DFT results

We ran HSE06 on K2TcOF4 (No. 123) and found that its calculated band gap E_g is 3.3 eV.
We ran HSE06 on CrF2 (P21/c) and found that its calculated band gap E_g is 4.0 eV.
We ran r²SCAN0 on yttrium metaphosphate (No. 9) and found that its calculated band gap E_g is 8.8 eV.
We ran r2SCAN on KLuHgTe3 (No. 63) and found that its calculated band gap E_g is 1.2 eV.
When mercuric bromide (No. 62) is calculated with r²SCAN+rVV10, the calculated band gap E_g is 2.3 eV. Experiment gives HgBr2 (Cmc21) a band gap of 3.5 eV.
When KMg4Sb3 (No. 166) is calculated with r2SCAN, the calculated band gap E_g is 1.0 eV.
When Te2O2F4 (P21/c) is calculated with r²SCAN+rVV10, the calculated band gap E_g is 4.1 eV.
We ran HSE06+D3 on NaPbF3 (P63) and found that its calculated band gap E_g is 5.6 eV.
When potassium tetrafluoromanganate(III) (No. 13) is calculated with r²SCAN+rVV10, the calculated band gap E_g is 2.3 eV.
We ran r²SCAN+U on MnReF6 (C2/m) and found that its calculated band gap E_g is 2.6 eV.
When double perovskite barium lutetium tantalate is calculated with GW (G₀W₀@r²SCAN), the calculated band gap E_g is 5.5 eV.
When w-boron nitride (No. 186) is calculated with r²SCAN+rVV10, the calculated band gap E_g is 5.7 eV. In experiments on BN (hexagonal, P63/mmc), the band gap is 6.4 eV (approximate).